(010)-oriented β-Ga2O3 with a hydroxylated surface (terminal OH: 5.8 × 10¹⁴ cm⁻², bridging OH: 5.8 × 10¹⁴ cm⁻²), surface Ga atom (bonded to 4 O, and to 2 O of the adsorbate; 1.9 Å below the adsorbate-free surface's top heavy atom) beside the adsorbed product of the step OH* + HCOOH → O2CH* + H2O, θ = 0.73 nm⁻² by r2SCAN+rVV10 (remark: the product may have lower forms) => shortest bond length Ga-O 1.90 Å, longest bond length Ga-O 1.99 Å, shortest bond length Ga-O (to the adsorbate) 2.06 Å, longest bond length Ga-O (to the adsorbate) 2.12 Å
a-InGaZnO4 with OH coverage of 6.9 nm⁻², surface Ga atom (bonded to 3 O, and to O of the adsorbate; 1.5 Å below the adsorbate-free surface's top heavy atom) beside the adsorbed product of the step O-SnBr3* + H2O → O-SnBr2(OH)* + HBr (earlier: SnBr4 binds at O-H and loses Br as HBr), θ = 0.86 nm⁻² by r2SCAN+rVV10 (remark: one small patch, and a learned potential made the glass; the surface is metastable, as it has a lower form; the product may have lower forms) => shortest bond length Ga-O 1.80 Å, longest bond length Ga-O 1.87 Å, bond length Ga-O (to the adsorbate) 1.91 Å